First-principles data

With optPBE-vdW, we obtain for ZrRuFePb (F-43m, no. 216) a volume of 17 Å³ per atom.
With r²SCAN, we obtain for YAl2GaN4 (Cmmm, no. 65) (on the lattice of ScAl2GaN4) a mean electron mass of 0.43 electron masses.
Calculations on TiPtSe4 (P-3m1, no. 164) with rev-vdW-DF2 yield a volume of 22 Å³ per atom.
Calculations on a two-dimensional (2D) nanosheet of GeSbGaTe4 with PET-OMAD-S (machine-learned potential) yield an energy of formation of -0.1 eV per atom.
Calculations on Pb3MoO6 (C2/m, no. 12) (-3% biaxial strain in the (001) plane, other dimensions held) with r²SCAN yield an onset of strong absorption (10 per μm) of 2.128 eV, a reflectance at 589 nm of 31.31 %, a refractive index at 589 nm of 3.477, an extinction coefficient at 589 nm of 0.452, a refractive index at 193 nm of 2.022 and an extinction coefficient at 193 nm of 1.363.
With r2SCAN+D3(BJ), we obtain for C5H5NO3S (P2_1/c, no. 14) (at 3 GPa) (remark: doubtful) a hole mass (harmonic mean over directions) of 6.655 m_e.
Calculations on PbMgPF (P4/nmm) (on the lattice of BaMgPF) with SCAN+rVV10 yield a calculated smallest direct gap of 1.320 eV.
With GGA-PBEsol, we obtain for WPdTe3Se (P3m1, no. 156) a bulk modulus of 38 GPa.